Computed values

| compound | symmetry | system | functional | remark | calculated VBM–CBM gap [eV] |
|---|---|---|---|---|---|
| ScMnPt2 | I4/mmm | (100) surface plane, film 4.1 angstroms in thickness | vdW-DF | - | 0.00 |
| BaRhPtIn2 | P4/nmm | (100) surface, 9.3 Å film | HISS+SOC | - | 0.00 |
| Sc4Ta2BC3 | P1 | - | HSEsol | - | 0.00 |
| Sc3ZrO | Cm | - | HSE06 | - | 0.00 |
| Cu2Mo2O7 | P-1 | - | CAM-B3LYP | - | 4.04 |
| ZrCoGa2 | Cmcm | (001) surface, 9.5 Å film | HSE06 | - | 0.00 |
| Cr3Pd7 | C2/m | (100) surface, 13.5 Å film | PBEsol | not the ground state | 0.00 |
| CsRbAg2SSe | Pm | - | mBJ | - | 2.89 |
| K2MgGeSe4 | - | (100)-oriented film, ~12 Å thick, indexed on the ordered crystal's axes | HSE06 | - | 3.10 |
| Cs2Cd2SnTe4 | C2/m | (010) surface plane, film 7.0 angstroms in thickness | HSE06 | - | 1.38 |
| ScAu5 | P-62m | (10-10) surface plane, film 17.3 angstroms in thickness | HSE06 | - | 0.00 |
| Ca2HfZr3Ir4 | C222 | - | MS2 | - | 0.00 |